{"compound": "Si substituting for Hf at the 180° domain wall on (100) in ferroelectric orthorhombic (Pca2_1) HfO₂", "system": "with the tetragonal pattern kept and the polar layers in register, charge 0, defect at (0, 0, 0) of the non-polar parent's cell, one defect per 51 Å² of wall, wall moving with oxygen staying in its cation tetrahedron", "method": "r2SCAN+rVV10", "remark": "not checked against measurements; depends on the cell's width", "barrier to domain-wall motion in the defect-free reference, same wall area [eV]": 0.308}